Simulation summary

When a neutral missing O atom in Ir6 O19 Sr4 [I23] is calculated with r2SCAN, the vacancy-induced Δμ$_{tot}$ is 2.91 μ_B. When K1 Li5 Nb6 O12 [P6$_{3}$/mmc] is calculated with r2SCAN, the theoretical density is 5.68 g/cc, the formation energy with respect to competing phases is 9 meV per atom and the E$_{coh}$ per atom is 5.95 eV atom⁻¹. When the (110) surface of PdGaSn [F-43m] is calculated with r2SCAN, the WF is 4.6 eV. When BaSiO3 [Pnma] is calculated with r2SCAN, the volume is 15 A^3/atom.